{"compound": "free-standing (100) slab of antipolar orthorhombic (Pbca) Hf₀.₅Zr₀.₅O₂ with 6 cation layers", "system": "1 peroxo-type O adatom(s) per 27 Å² surface cell on each side, layer-by-layer Hf/Zr ordering, indices of the 10.0 × 5.2 × 5.1 Å bulk cell", "method": "r2SCAN+rVV10", "remark": "not checked against measurements", "abs. IP polar displacement, cations vs. anions, film center [Å]": 0.068, "mid-film cation–anion polar displacement (out-of-plane magnitude) [Å]": 0.000}
{"compound": "isolated slab with 6 metal-atom layers built from bulk non-polar Pbcn ZrO₂ in the (100) orientation", "system": "O exchanged for NH on both surfaces at 1 per 29 Å² each, indexed to lattice parameters 5.0, 5.6 and 5.2 Å", "method": "r2SCAN+rVV10", "remark": "not checked against measurements; the Pbcn crystal isn't quite a minimum; it may have no barrier to the lower form; only metastable", "abs. IP polar displacement, cations vs. anions, film center [Å]": 0.144, "mid-film cation–anion polar displacement (out-of-plane magnitude) [Å]": 0.000}